Simulation summary

Formula & Space group & System & Functional & Computed smallest direct gap [eV] \\
\hline
YCuSe$_{2}$ & P3m1 & - & DFT-HSE06 & 2.546 \\
GaPSiTe & P3m1 & - & HSEsol & 1.062 \\
Pb4Cd2Se5Te & P-3m1 & +0.75% biaxial strain in the (0001) plane & DSH & 0.746 \\
Al$_{3}$P$_{2}$As & I$\bar{4}$m2 & +3% (001) biaxial strain & vdW-DF-cx & 1.678 \\
In$_{3}$Al$_{3}$Sb$_{2}$As$_{4}$ & P3m1 & - & DFT-r2SCAN & 0.545 \\
Pb$_{3}$Sn$_{3}$S$_{4}$Se$_{2}$ & P3m1 & - & B3PW91 & 0.874 \\
Sc$_{2}$CuAgSn$_{2}$S$_{6}$ & Cm & +2% uniaxial deformation along [100], cell otherwise fixed & LDA+U & 1.276 \\
Sr$_{2}$AuBiO$_{6}$ & C2/m & +1.6% (010) biaxial strain & TASK & 2.010 \\